Simulation summary

At the B1WC level, F1 Pr1 S1 [P4/nmm, #129] shows a largest spin moment on one atom of 1.905 μB.